Crystal  Symmetry  System  Functional  Remark  Computed smallest direct gap [eV]  observed
Cd2GaIn3O8  R-3m, #166  -  r²SCAN  -  1.578  -
natroxalate (NaCO2)  -  +1% uniaxial strain along [010], other dimensions held  WC  -  3.349  -
beta-Y2Si2O7  C2/m, #12  -  r²SCAN+rVV10  -  5.370  -
rock-salt SrS  Fm-3m  -  TASK  -  4.516  smallest direct gap = 4.83 eV (NaCl structure, 2 K, at X)
Sn3SeTe2  P-3m1  -  PBE0  doubtful: the run may have ended in a false, metastable or unconverged electronic or spin state  0.269  -
Cu2InGaO4  C2/m, #12  -  r²SCANh+D4  -  1.847  -
Pb3Zr2O7  I4/mmm  at 12 GPa  PBE  -  1.990  -
OsSe2  Pnnm, #58  on the lattice of FeSe2  PBE  -  1.321  -
chalcopyrite CuAlSe2  -  +3% biaxial strain in the (001) plane, other dimensions held  PBEsol  -  0.656  unstrained CuAlSe2 (I-42d): band gap = 2.72 eV (298 K, direct)
LaKO2  P63/mmc, #194  -  HSE06@PBE  -  2.746  -
CdTe  -  +2.4% biaxial strain in the (001) plane  B3LYP  -  1.357  unstrained CdTe (zinc blende, F-43m): band gap = 1.5 eV
W2SeTe3  P3m1, #156  at 2 GPa  PBE0  -  2.158  -